First-principles data

Task: estimate the HSE06 (partly with r²SCAN force constants) + T-matrix result for a germanium dopant on an aluminum site in AlN (charge state -1) (remark: not checked against measurements; the defect's scattering is probably a little low; a weak resonance can come from the cell's size).
Answer: ν_res for phonon scattering 2.7 THz

Task: estimate the r²SCAN+rVV10//rev-vdW-DF2 result for NHN* on Mo(111) (remark: the same calculation in rev-vdW-DF2 missed its lab check).
Answer: formation energy referenced to gas-phase NH3 and H2 0.45 eV

Task: estimate the LDA result for a 4-layer stack of H-MoTe2 in AbA BcB CaC AcA stacking (sites lettered from the bottom, anions in capitals) (remark: not checked against measurements).
Answer: change in average atomic-site electrostatic potential from layer 1 to layer 2 (numbered from the bottom up) -55.0 mV, change in average atomic-site electrostatic potential from layer 2 to layer 3 (numbered from the bottom up) -66.3 mV and change in average atomic-site electrostatic potential from layer 3 to layer 4 (numbered from the bottom up) -15.8 mV

Task: estimate the r²SCAN-D4//ωB97X-D3(BJ) result for the dissociative attachment process e + WO2Br2 → O⁻ + WOBr2 in the gas phase (remark: not checked against measurements; a ground state's spin is unsure).
Answer: thermochemical threshold at 0 K 5.81 eV

Task: estimate the r²SCAN-D4//ωB97X-D3(BJ) result for the gas-phase dissociative electron attachment e⁻ + AsOF → AsO⁻ + F (remark: not checked against measurements).
Answer: thermochemical threshold at 0 K 3.38 eV

Task: estimate the PBEsol result for tetragonal (P42/nmc) HfO2 co-doped with Y on 6.25% and Sc on 6.25% of the cation sites, with compensating vacancies on 3.12% of the O sites (zero stress, one Hf28Y2Sc2O62 special quasirandom structure (SQS)) (remark: not checked against measurements; the tetragonal cell is distorted, and is tetragonal only on average).
Answer: shortest edge length of the pseudo-cubic unit cell 5.087 angstrom, length of the middle pseudocubic axis 5.091 angstrom and longest pseudocubic axis 5.116 angstrom

Q: What does r2SCAN give for As substituting for Si at the coincidence interface of tetragonal MoSi2(110) with β-Si3N4(0001) (on the most open Si position, 1 solute per 0.53 nm², 3:1 surface-cell ratio, 29.9° in-plane rotation, Si3N4 under 3.1% and 2.8% strain) (remark: not checked against measurements; an idealized interface, with no sites tried inside the Si3N4)?
A: The impurity segregation energy with respect to a substitutional lattice site in bulk MoSi2 (negative if bound) is -0.94 eV.

Task: estimate the HISS + transition-state theory with r²SCAN prefactors result for missing oxygen atom in amorphous In-Ga-Zn oxide with In, Ga and Zn in the atomic ratio 1:3:2 (S5 (168-atom structural model)) (remark: a learned potential made the glass; not checked against measurements).
Answer: log D (base 10, D in cm²/s) for the +2 charge state at 100 °C -23.6, log D (base 10, D in cm²/s) for the +2 charge state at 200 °C -18.9, log D (base 10, D in cm²/s) for the +2 charge state at 300 °C -15.7 and log D (base 10, D in cm²/s) for the +2 charge state at 400 °C -13.5

Q: What does ωB97X-D3(BJ) give for gaseous SnHI2⁺ (singlet, cation of: hydridodiiodotin)?
A: The ω_1 (harmonic, 6 modes in ascending order) is 62 cm^-1, the ω_2 (harmonic, 6 modes in ascending order) is 233 cm^-1, the ω_3 (harmonic, 6 modes in ascending order) is 290 cm^-1, the ω_4 (harmonic, 6 modes in ascending order) is 369 cm^-1, the ω_5 (harmonic, 6 modes in ascending order) is 551 cm^-1 and the ω_6 (harmonic, 6 modes in ascending order) is 2042 cm^-1.

Task: estimate the transition-state theory on RPBE//r²SCAN+rVV10 result for the reaction O-GaMe2* + NH2 → O-GaMe(CH2)* + NH3 (hydrogen abstraction by a radical; following O-H* + GaMe3 → O-GaMe2* + CH4; the grafted Ga is bonded to one O and one OH of the surface) on SiO2(101) (α-cristobalite, 4.9 single silanols/nm²) (1.63 nm² supercell) (remark: not checked against measurements; a lower path may exist; depends by tenths of an eV on whether the radical is hydrogen-bonded; depends on whether the radical takes a hydrogen bond).
Answer: log10(kf/s⁻¹) at 300 °C starting from the adsorbed pre-reaction complex 8.5

Q: What does LDA give for HfO2 (polar orthorhombic, No. 29) doped with La and Ta on 6.25% and 6.25% of the cation sites respectively ((001) thin film under 0% epitaxial strain, equal biaxial, one Hf28La2Ta2O64 SQS supercell, single-domain, Cartesian 1 along the longest lattice vector of the polar cell, 3 along +P with fluorite as the zero of polarization) (remark: not checked against measurements)?
A: The stiffness coefficient C11 is 398 GPa, the stiffness coefficient C22 is 405 GPa, the stiffness coefficient C33 is 381 GPa, the stiffness coefficient C23 is 143 GPa, the stiffness coefficient C13 is 131 GPa and the stiffness coefficient C12 is 166 GPa.

Q: What does RPBE give for the Σ17 (334)[1-10] symmetric tilt grain boundary in bcc W (remark: the same calculation in r2SCAN missed its lab check)?
A: The excess energy of the grain boundary per unit area is 2.322 J/m^2.

Task: estimate the CCSD(T)//ωB97X-D3(BJ) result for the gas-phase dissociative ionization e⁻ + GeH2(OMe)2 → GeH2(OMe) + OCH3⁺ (rearranged) + 2 e⁻ (remark: not checked against measurements).
Answer: thermochemical threshold at 0 K 11.16 eV

Q: What does r²SCAN+rVV10 give for a wurtzite Zn0.67Mg0.33O(0001) thin-film capacitor with its top and bottom Al(111) electrodes shorted together (8 cation planes thick, ordered alloy with zigzag chains of the rarer cation, fcc Al strained to fit the film, single domain) (remark: not checked against measurements; an electrode reconstructed; an interface reacted; carriers spilled into the film in r2SCAN+rVV10, so barriers and fields reflect a pinned band edge, not the interface)?
A: The out-of-plane polarization Pz of the film's central structure, evaluated at zero field with the nonpolar layered hexagonal phase as the reference is 82.9 μC/cm2 and the D-field in the middle of the film is 82.8 μC/cm2.

Q: What does r²SCAN-D4//ωB97X-D3(BJ) give for gaseous AsH2Cl (name: chloroarsine) (remark: not checked against measurements)?
A: The ionization energy (adiabatic) is 9.75 eV, the EA_ad is 1.00 eV and the VDE of the anion is 2.35 eV.

Q: What does one-shot HSE06 on r²SCAN+rVV10 orbitals and geometries give for a free-standing (011) film of 8 cation layers cut from polar orthorhombic (Pca21) ZrO2 (polar axis c, at -1.5% biaxial strain, bare, faces named by its polarization as cut) (remark: not checked against measurements)?
A: The energy of the equally strained parent crystal relative to the unstrained bulk monoclinic (P21/c) phase is 76.9 meV per cation.

Task: estimate the ωB97M-V//r²SCAN+rVV10 result for the reaction In* + F* + H2(g) → InH* + HF(g) at a top In atom (originally bonded to 3 O and 3 F) on fluorinated In2O3(111) surface of the bixbyite phase at a F coverage of 3.4 nm⁻² (1.78 nm² surface cell) (remark: not checked against measurements; a state may be metastable).
Answer: reaction energy for uptake of the ligand 1.60 eV

Q: What does HSE06 on r²SCAN geometries give for a Ga atom (bonded to 4 O; to 5 O without the defect; 2.18 Å from the defect) at an O vacancy holding one H (charge +1; as H on metal; the missing O was bonded to 3 Ga; nearest metals Ga at 1.8 Å, Ga at 1.8 Å, Ga at 2.2 Å, Ga at 3.5 Å and Ga at 3.9 Å) in indium gallium oxide (amorphous, 1 In per 5 Ga) (remark: such values missed their lab check; a learned potential made the glass; the sign means little, as η is near 1)?
A: The ⁷¹Ga QCC (C_Q) is 11.0 MHz.

Q: What does PBEsol + Landauer transport give for Sc at the Σ5 (310)[001] symmetric tilt grain boundary in fcc Cu (occupying Cu lattice sites, 2.47 solutes per nm²) (remark: the same calculation in r2SCAN missed its lab check on pure metals' clean boundaries; may not be converged)?
A: The change in specific resistance relative to the clean grain boundary is 0.156 fΩ m², the area-normalized resistance is 0.307 fΩ m², the mean electron reflection probability is 26.1 % and the Landauer conductance per unit cross-sectional area is 0.8483 ×10¹⁵ S/m².

Q: What does HSE06-D3(BJ)//r²SCAN+rVV10 with a CCSD(T) cluster correction give for the reaction N-H* + SiH3(NiPr2) → N-SiH2(NiPr2)* + H2 (first ligand exchange) on β-Si3N4(0001) terminated with 6.0 NH2 and 6.0 NH groups per nm² (1.50 nm² supercell) (remark: not checked against measurements)?
A: The E_ads before reaction (negative = bound) is -0.60 eV, the E(separated products) − E(separated reactants) is -1.07 eV, the net energy change for adsorption plus surface reaction, starting from separated reactants and excluding product desorption is -1.15 eV and the desorption energy of the gaseous byproduct is 0.08 eV.

Task: estimate the r²SCAN ΔSCF on r²SCAN+rVV10 geometries result for a Zr atom (bonded to 4 N, and to 2 O of the surface) of intact adsorbed Zr(NMe2)4 on hydroxylated monoclinic HfO2(-111), with 2.3 terminal OH and 2.3 bridging OH per nm² (coverage 0.76 per nm²) (remark: not checked against measurements; at best metastable, as a reacted form is lower; less sure for a transition metal in a compound).
Answer: core-level Zr 3d5/2 binding-energy shift (relative to Zr bonded to 4 N in gaseous Zr(NMe2)4) 0.83 eV, initial-state part of the Zr 3d5/2 shift (relative to Zr bonded to 4 N in gaseous Zr(NMe2)4) 1.87 eV and final-state (screening) part of the Zr 3d5/2 shift (relative to Zr bonded to 4 N in gaseous Zr(NMe2)4) -1.04 eV

Q: What does CCSD(T)//ωB97X-D3(BJ) give for the gas-phase dissociative ionization e⁻ + GeMe2Cl → GeMeCl⁺ + CH3 + 2 e⁻ (remark: not checked against measurements)?
A: The thermochemical threshold at 0 K is 10.56 eV.

Q: What does HSE06 give for substitutional cobalt in Si (charge -2, spin 3/2, about Td symmetry, nucleus: Si with 4 Si at 2.35 to 2.36 Å, 3.84 Å from the atom with the most spin, mean of 12 alike) (remark: sensitive to the k-mesh; rough, as it's sensitive to the k-mesh; the isotropic part lacks core polarization)?
A: The ²⁹Si principal hyperfine coupling constant (smallest in magnitude) is -4.25 MHz, the median-magnitude eigenvalue of A(²⁹Si) is -4.26 MHz and the ²⁹Si A-tensor eigenvalue of greatest magnitude is -5.96 MHz.

Task: estimate the LAK on r²SCAN geometries result for a Zn atom (bonded to 5 O; to 4 O without the defect; 3.16 Å from the defect) at an O vacancy holding one H (charge -1; as H on metal; the missing O was bonded to 2 In and 2 Zn; nearest metals Zn at 1.9 Å, In at 1.9 Å, Zn at 2.3 Å, In at 2.6 Å and Zn at 3.7 Å) in amorphous oxide with a metal composition of In:Ga:Zn = 2:1:3 (remark: such values missed their lab check; a learned potential made the glass; it may ionize in a larger cell; metals trap two of the electrons, and in HSE06 such forms are almost never as stable as charge +1).
Answer: nuclear quadrupole coupling constant C_Q of ⁶⁷Zn -18.5 MHz

Task: estimate the PBEsol ΔSCF on r²SCAN+rVV10 geometries result for a C atom (bonded to H and 2 C, and to Ru of the surface; one of 2 alike) of intact adsorbed Mo(C6H6)2 on uncovered (0001) face of ruthenium (adsorbate coverage of 0.99 per nm²) (remark: its lab check passed, but had no case like this; partly dissociated, with a bond stretched by over 18%; at best metastable, as a reacted form is lower).
Answer: C 1s binding energy (referenced to the Fermi level, calibrated to one measured line) 284.51 eV

Task: estimate the r2SCAN result for an interstitial Co atom in organosilicate glass (SiCOH) with CH3:Si = 1:1 (charge state 0, averaged over cells) (remark: the glass is a bond-switching model).
Answer: Bader charge of cobalt (Co) at the beginning of the diffusion hop 0.84 e, total magnetic moment in the initial state of migration 2.3 μB, NN distance of Co (initial state, IS, of the migration path) 1.54 angstrom and distortion energy of the amorphous matrix in the initial state of migration 5.00 eV

Q: What does PBEsol give for 1/2⟨110⟩ edge dislocation with an He interstitial in Ir [Fm-3m, No. 225] (Burgers vector b = 1/2⟨110⟩, ξ = ⟨112⟩, glide on (111), linear defect density of 1 per 9.4 Å) (remark: the same calculation in r2SCAN missed its lab check in other metals)?
A: The Eb to the dislocation, positive if attractive is 3.08 eV.

Task: estimate the ωB97M-V//r²SCAN+rVV10 result for the reaction Hf* + F* + CF3COOH(g) → Hf(CF3COO)* + HF(g) at a top Hf atom (originally bonded to 6 F) on HfF4(100) (1.52 nm² cell) (remark: not checked against measurements).
Answer: reaction energy for uptake of the ligand -0.19 eV

Q: What does HSE06 ΔSCF on r²SCAN+rVV10 geometries give for a Hf atom (in Cl3Hf; bonded to 3 Cl, and to 2 O of the surface) of the adsorbed product of the step HfCl4 → HfCl3* + Cl* on bare hexagonal La2O3(0001) (coverage 0.83 per nm²) (remark: its lab check passed, but had no case like this; its calibration, in a metal, may not carry over; the product may have lower forms; a little less sure, as it converged slowly; less sure for a transition metal in a compound)?
A: The Hf 4f7/2 core-electron binding energy (CEBE) from the adsorbate-free substrate's vacuum level on a scale anchored to one measured line is 20.85 eV.

Q: What does r2SCAN give for one H sitting in an O vacancy of amorphous In-Zn oxide having In:Zn = 5:1 (defect charge +1, H bridging Zn and In at 1.74 and 2.00 Å respectively, H to nearest O 2.80 Å) (remark: a learned potential made the glass; this method's wavenumbers just missed their lab check)?
A: The highest harmonic wavenumber of H is 1211 cm^-1 and the H Bader charge is -0.47 e.

Task: estimate the r²SCAN+rVV10 result for a ferroelectric o-phase (Pca21) Hf0.5Zr0.5O2 (111) layer between two grounded Ti (0001) contacts (6 cation planes thick, ordered alloy, hcp Ti strained to fit the film, abrupt single-domain model, polarization counted from cubic fluorite, planes counted from the interface that the polarization points away from) (remark: not checked against measurements; the electrode is strained by up to 7.9%; an electrode reconstructed).
Answer: cation ⟨q_Bader⟩ in cation layer 1 2.42 e, cation ⟨q_Bader⟩ in cation layer 2 2.67 e, cation ⟨q_Bader⟩ in cation layer 3 2.67 e, cation ⟨q_Bader⟩ in cation layer 4 2.67 e, cation ⟨q_Bader⟩ in cation layer 5 2.67 e and cation ⟨q_Bader⟩ in cation layer 6 2.08 e

Q: What does HSE06 give for interstitial F next to interstitial O in zinc-blende SiGe [F-43m] (an ordered alloy, in its lowest form at each charge) (remark: not checked against measurements)?
A: The transition level (1+/1-) above Ev is 0.44 eV, the pressure coefficient of ε(+1/-1) − EV is -25 meV/GPa and the rate of change with pressure of EC − ET for the (+1/-1) level is 7 meV/GPa.